Calculated properties

With HSE06 hybrid DFT, we obtain for a neutral In antisite on the Al site in rhombohedral AlGa4In2As7 (R3m) (vs. pure elements, 56 atoms/cell) a formation energy of 0.56 eV.

With rMS-RPBEl, we obtain for a neutral Si monovacancy (site 7 of 11) in trigonal ordered Ge0.3125Si0.6875 (P3m1) (in the silicon-rich limit, using a cell of 64 atoms) (remark: doubtful: it includes the strain energy of another functional's geometry) a formation energy of 2.89 eV.

Calculations on a neutral S monovacancy in tetragonal UAsS (P4/nmm) (vs. pure elements, 24 atoms/cell) with DFT (PBEsol) yield a formation energy of 4.76 eV.

With r2SCAN meta-GGA, we obtain for a neutral Rh vacancy (8-fold site) in Rh3CuAl2 (P4/mmm) (24-atom cell, from the pure elements) a formation energy of 1.58 eV.

Calculations on a neutral Ta monovacancy in rhombohedral NiV3Ta2 (R-3m) (vs. pure elements, 24 atoms/cell) with SevenNet-0 (machine-learned potential) yield a formation energy of 3.51 eV.

With HSE06 hybrid DFT, we obtain for a neutral N interstitial in tetragonal SnY2CaN (P4/mmm) (vs. pure elements, 30 atoms/cell) (remark: doubtful: it includes the strain energy of another functional's geometry) a formation energy of -1.33 eV.

With DFT (PBEsol), we obtain for a neutral Zr monovacancy in tetragonal TaZr2Ge2 (P4/mbm) (vs. pure elements, 40 atoms/cell) a formation energy of 4.19 eV.

Calculations on a neutral B-on-Si antisite in Co5B2Si (Fmmm) (32-atom cell, from the pure elements) with PET-OMat-S (machine-learned potential) yield a formation energy of 1.00 eV.

With HSE06 hybrid DFT, we obtain for a neutral As monovacancy (next to 4 Ga) in orthorhombic Ga3InP2As2 (Pmm2) (vs. pure elements, 32 atoms/cell) (remark: doubtful: it includes the strain energy of another functional's geometry) a formation energy of 3.81 eV.

Calculations on a neutral C interstitial defect in rhombohedral Cu2YMg4 (R-3m) (vs. pure elements, 28 atoms/cell) with rMS-RPBEl (remark: doubtful: it includes the strain energy of another functional's geometry) yield a formation energy of 1.13 eV.

Calculations on a neutral As monovacancy (next to 4 Ga) in monoclinic Ga2InAsSb2 (Pm) (vs. pure elements, 24 atoms/cell) with HSE06 hybrid DFT (remark: doubtful: it includes the strain energy of another functional's geometry) yield a formation energy of 3.04 eV.

Calculations on a neutral Co monovacancy in rhombohedral Al3CoTa2 (R-3m) (vs. pure elements, 24 atoms/cell) with N12 yield a formation energy of 2.45 eV.

With HSE06 hybrid DFT, we obtain for a neutral Au monovacancy (next to 4 Ag and 8 Au) in tetragonal Ag2Au3 (I4/mmm) (in the silver-rich limit, using a cell of 25 atoms) (remark: doubtful: it includes the strain energy of another functional's geometry) a formation energy of 0.64 eV.

With DFT (PBEsol), we obtain for a neutral vanadium monovacancy in monoclinic VScO4 (P2/c) (vs. pure elements, 48 atoms/cell) a formation energy of 15.49 eV.

With DFT (PBEsol), we obtain for a neutral Ru monovacancy in tetragonal CoIr2Ru (I-4m2) (vs. pure elements, 32 atoms/cell) (remark: doubtful: the cells may be in different spin or electronic states, so their differences needn't come from the stated change) a formation energy of 1.75 eV.

Calculations on a neutral Al monovacancy in tetragonal Al2CuMo5 (P-4m2) (vs. pure elements, 32 atoms/cell) with r2SCAN meta-GGA yield a formation energy of 3.38 eV.

With PET-MAD-S 1.6 (machine-learned potential), we obtain for a neutral Te monovacancy (site 1 of 2) in rhombohedral La8GeTe4S3 (R-3m) (vs. pure elements, 32 atoms/cell) a formation energy of 4.21 eV.

With DFT-LDA, we obtain for a neutral C-on-N antisite in Ti6CN2O3 (P-1) (36-atom cell, from the pure elements) (remark: doubtful: it includes the strain energy of another functional's geometry) a formation energy of 2.16 eV.

With optB88-vdW, we obtain for a neutral Hf antisite on the Mo site in tetragonal MoHfSb (I4/mmm) (vs. pure elements, 30 atoms/cell) (remark: doubtful: it includes the strain energy of another functional's geometry) a formation energy of 0.22 eV.

With PET-OMat-S (machine-learned potential), we obtain for a neutral S interstitial in Zn7S5Te2 (Cm) (28-atom cell, from the pure elements) a formation energy of 1.68 eV.

Calculations on a neutral P vacancy (site 4 of 5) in In5GaP5Sb (Pmm2) (24-atom cell, from the pure elements) with r2SCAN+D3(BJ)-ATM yield a formation energy of 2.96 eV.

Calculations on a neutral Ti monovacancy (site 1 of 2) in orthorhombic ordered Zr0.625Ti0.375N (Cmm2) (vs. pure elements, 32 atoms/cell) with PET-OMAD-S (machine-learned potential) yield a formation energy of 3.63 eV.

Calculations on a neutral Pd-on-Au antisite in Pt3Pd4Au (C2/m) (32-atom cell, from the pure elements) with r2SCAN meta-GGA yield a formation energy of 0.05 eV.

Calculations on a neutral Se monovacancy (site 3 of 3) in monoclinic HgCd5S3Se3 (Cm) (vs. pure elements, 36 atoms/cell) with GAM (remark: doubtful: it includes the strain energy of another functional's geometry) yield a formation energy of 1.84 eV.